Simulation summary

Compound & Method & Remark & Shortest bond from adsorbate Zn to surface W [Å] & Shortest bond from adsorbate F to surface W [Å] & Zn-C bond length within the adsorbate [Å] & C-H bond length within the adsorbate [Å] & C-C bond length within the adsorbate [Å] & Zn-F bond length within the adsorbate [Å] \\
\hline
Zn(C$_{2}$H$_{5}$)F on W(110) & rev-vdW-DF2 & an adsorbate has partly split & 2.71 & 1.98 & 1.97 & 1.10 & 1.52 & 2.31 \\